First-principles data

According to ωB97M-V/SMD//B3LYP-D4 with no outer waters, the aqueous equilibrium [WO2(OH)2(H2O)2] + C3H6O3 ⇌ [WO(C3H4O3)(OH)2(H2O)] + 2 H2O (ligand, in any protonation state: L-lactate) (remark: not checked against measurements, and ωB97M-V/SMD's mean absolute error on binding constants is 8.1 log units) has a log_10 K (25 °C) of 4.4 and a standard molar Gibbs energy of reaction at 25 °C of -25.3 kJ mol⁻¹. At the ωB97M-V/C-PCM//B3LYP-D4 with no outer waters level, the addition of neutral H3PO4 to [Zr(HPO4)(OH)2(H2O)3] yielding [Zr(HPO4)(H2PO4)(OH)(H2O)4] in aqueous medium (ligand, in any protonation state: phosphate) (remark: not checked against measurements, and ωB97M-V/SMD's mean absolute error on binding constants is 8.1 log units) shows a log_10 K (25 °C) of 6.4.